* CuAu II, (001) surface: RPBE workfunction 4.70 eV
* NiPt₃Si₄ [#11], (210) surface, spin-unpolarized: r2SCAN workfunction 5.21 eV
* Hf₆CO [#163], (10-10) surface: r2SCAN workfunction 3.27 eV
* HfTi2N2 [Immm], (105) surface: r2SCAN workfunction 3.12 eV
* La₂MoN₃ [#71], (110) surface: r2SCAN workfunction 2.91 eV
* Sc₃CuAl₃Ge₂ [#189], (10-10) surface: r2SCAN workfunction 3.35 eV
* W₃Al [#223], (111) surface: r2SCAN workfunction 4.34 eV
* Ag26MgF27 [Fm-3m], (100) surface: r2SCAN workfunction 4.70 eV
* SrNi2Ge [P63/mmc], (11-24) surface, no spin: r2SCAN workfunction 3.28 eV
* La₃Pd₄ [#148], (3-2-12) surface: r2SCAN workfunction 2.98 eV
* BaPtAs [#198], (502) surface: r2SCAN workfunction 2.99 eV
* Y₆GaSe₅ [#12], (10-1) surface: r2SCAN+rVV10 workfunction 2.87 eV